Computed values

With optPBE-vdW, we obtain for As4PSe3Y8 (space group R-3m) a density of states within about 0.4 eV of the Fermi level of 0.303 states/eV per atom.

With r²SCAN, we obtain for Nb3Si2 (space group P4/mbm) a density of states within about 0.4 eV of the Fermi level of 0.540 states/eV per atom.

With PBEsol, we obtain for Al5Mo (space group R-3c) a density of states within about 0.4 eV of the Fermi level of 0.274 states/eV per atom.

Calculations on InIr4Se8 (space group I-4m2) with r2SCAN+SOC yield a density of states within about 0.4 eV of the Fermi level of 0.444 states/eV per atom.

With PBEsol, we obtain for In substituting for Mg (13-fold site) in Mg6PtGa2 (space group P31m) (1 in 36) a density of states within about 0.4 eV of the Fermi level of 0.357 states/eV per atom.

Calculations on Mg substituting for Ta (site 1 of 2) in 6R-TaS2 (space group R3m) (1 in 8) with PBEsol yield a density of states within about 0.4 eV of the Fermi level of 0.410 states/eV per atom.

With r²SCAN, we obtain for Ga2LaNi4Zr (space group P-6m2) a density of states within about 0.4 eV of the Fermi level of 0.661 states/eV per atom.

Calculations on Sb substituting for W (site 3 of 3) in V2W3C2N3 (space group P3m1) (1 in 12) with GAM yield a density of states within about 0.4 eV of the Fermi level of 0.297 states/eV per atom.

Calculations on substitutional Zn on the Co site (ZnCo) in CsCl-type cobalt monosilicide (space group Pm-3m) (12.5% Zn doping) with HISS yield a density of states within about 0.4 eV of the Fermi level of 0.203 states/eV per atom, a spin polarisation near the Fermi level of 59.70 %, a net spin moment of the cell of 6.28 μB and a largest spin moment on one atom of 1.270 μB.

With r²SCAN, we obtain for Sn substituting for Cu in Pt7Cu (space group Fm-3m) (25% Sn) (remark: doubtful) a density of states within about 0.4 eV of the Fermi level of 1.044 states/eV per atom.

With HSE06, we obtain for the neutral vacancy (VNi) (site 1 of 2) in nickel (space group R-3m) (periodic cell with 27 atoms) (remark: doubtful: the run may have ended in a false, metastable or unconverged electronic or spin state) a density of states within about 0.4 eV of the Fermi level of 0.317 states/eV per atom, a spin polarisation near the Fermi level of -31.43 %, a net spin moment of the cell of 22.6 μB and a largest spin moment on one atom of 1.108 μB.

Calculations on ordered ZrIn0.5Al0.5 (space group I-4m2) with TM yield a density of states within about 0.4 eV of the Fermi level of 0.630 states/eV per atom.